Calculated properties

hydrogen-free a-SiOC containing 9 at.% carbon (Si₄₂C₁₀O₆₄ cell), reaction Si-O + HCl → Si-Cl + H-O of one molecule with one Si-O bond, at one 1.67 Å bond picked as typical, with the attacked Si bonded to 3 O and 1 C, and the leaving O to 2 Si at an angle of 131° to the bond | PBE0-D3(BJ) on r²SCAN+rVV10 geometries (remark: the same calculation in r2SCAN+rVV10 missed its lab check on reaction energies; the glass is a bond-switching model) | ΔE_rxn (vs. free molecule + empty glass, negative = favourable): 0.16 eV
gas-phase reaction HfEt(OMe)3 → HfH(OMe)3 + C2H4 | transition-state theory on ωB97M(2)//PBE0-D3(BJ) (remark: not checked against measurements) | log10[k∞(200 °C)/s⁻¹]: -4.1 | log10[k∞(300 °C)/s⁻¹]: -1.1 | log10[k∞(400 °C)/s⁻¹]: 1.0
freestanding (001)-oriented nonpolar Pbcn HfO₂ thin film with a thickness of 6 cation layers, indexed on a 4.9 × 5.7 × 5.2 Å cell, bare | HSE06 on r²SCAN+rVV10 geometries (remark: not checked against measurements; the k-mesh can miss a band edge) | electron affinity from the bulk CBM, averaged over both surfaces: 1.93 eV
a-InGaZnO₄ cooled at a rate of 3 × 10¹² K/s, O atom (bonded to 2 Ga and 2 Zn; 3.14 Å from the defect) at an O vacancy holding two H (charge +2; as one H on metal and a hydroxyl; the missing O was bonded to 2 In, 1 Ga and 1 Zn; nearest metals Ga at 1.9 Å, Zn at 2.1 Å, In at 2.3 Å, In at 2.5 Å and Zn at 3.3 Å) | LAK on r²SCAN geometries (remark: such values missed their lab check; a learned potential made the glass) | ¹⁷O NMR quadrupolar coupling parameter C_Q: 2.36 MHz
initially clean TiN(100) with 11.2 Cl atoms added per nm², recoil ejection of Cl from the surface, kick along the outward normal to the Cl atom, which has 1 Cl-Ti bond to the surface and is outermost, 0.71 nm² cell at 0 K | r²SCAN (remark: not checked against measurements) | unrelaxed removal energy of neutral Cl (all atoms fixed): 3.50 eV
amorphous In-Ga-Zn oxide (In:Ga:Zn = 10:1:1), O atom (bonded to 3 In and 1 Zn; 3.32 Å from the defect) at an O vacancy holding one H (charge +1; as H on metal; the missing O was bonded to 2 In and 1 Ga; nearest metals Ga at 2.0 Å, In at 2.4 Å, In at 2.7 Å, In at 3.1 Å and In at 3.3 Å) | HSE06 on r²SCAN geometries (remark: such values missed their lab check; a learned potential made the glass) | ¹⁷O NMR quadrupolar coupling parameter C_Q: 2.38 MHz
gaseous Sc(SiH3)Cl2⁻, doublet, anion of: dichloro(silyl)scandium | ωB97X-D3(BJ) | ZPE correction: 0.677 eV | lowest harmonic vibrational wavenumber: 20 cm-1 | maximum harmonic vibrational wavenumber: 2097 cm-1
In-Ga-O in the amorphous phase (In:Ga at. ratio 1:1), O atom (bonded to 3 In and 1 Ga; 2.73 Å from the defect) at an O vacancy (charge +2; the missing O was bonded to 3 In and 1 Ga; nearest metals Ga at 2.0 Å, In at 2.3 Å, In at 2.5 Å, In at 2.7 Å and In at 3.3 Å) | r²SCAN (remark: not checked against measurements; a learned potential made the glass; without the cell's charged background, about 0.2 eV higher per unit of positive charge; with the core hole its sign may differ) | ΔE_B(O 1s, initial state) with respect to the pristine-film O average: 0.80 eV | change in the atom's initial-state O 1s binding energy on introducing the defect: 0.31 eV
α-cristobalite SiO2(101) with 4.9 single silanols per nm², reaction O-H* + MoOCl4 → O-MoOCl3* + HCl (first ligand exchange), 1.63 nm² cell | transition-state theory on RPBE//r²SCAN+rVV10 (remark: r2SCAN+rVV10 missed its lab check on barriers; the products lie above the transition state) | base-10 logarithm of the per-site rate (s⁻¹, per free site) of barrier crossing from the gas at 1 Torr and 100 °C: -9.8 | base-10 logarithm of the per-site rate (s⁻¹, per free site) of barrier crossing from the gas at 1 Torr and 200 °C: -7.6 | base-10 logarithm of the per-site rate (s⁻¹, per free site) of barrier crossing from the gas at 1 Torr and 300 °C: -6.2 | base-10 logarithm of the per-site rate (s⁻¹, per free site) of barrier crossing from the gas at 1 Torr and 400 °C: -5.1
O atom transfer from adsorbed HCHO to the Si-terminated (112) surface of tetragonal WSi₂, leaving CH₂* | harmonic transition-state theory on RPBE//rev-vdW-DF2 (remark: the surface itself rearranges) | log10 k_f(200 °C) in s⁻¹: 4.1 | log10 k_f(300 °C) in s⁻¹: 5.7 | log10 k_f(400 °C) in s⁻¹: 6.8 | log10 k_b (s⁻¹ per site, unit coverages) at 300 °C: -0.9 | log10 γ at 300 °C, γ = reaction probability per gas-surface collision: -1.3
one Rh atom on free-standing monolayer 1H-WS2 with two neighbouring S vacancies in the upper face | rev-vdW-DF2 on r²SCAN+rVV10 geometries (remark: the same calculation in r2SCAN+rVV10 missed its lab check) | E_b at the lowest-energy site, relative to the free atom (positive = bound): 5.21 eV | transition-state energy for penetration relative to the free atom: -1.38 eV | ΔE_min (ref. adatom on pristine sheet): -2.22 eV | relative energy of the pass-through transition state (zero: adatom on pristine sheet): 1.62 eV
gaseous InMe2(SH), name: dimethyl(sulfanyl)indium | binary-encounter-Bethe (BEB) theory on Hartree-Fock orbitals with an ωB97M-V threshold (remark: not checked against measurements) | peak total electron-impact ionisation cross-section: 14.1 Å² | electron energy E_max at peak ionization cross section: 70 eV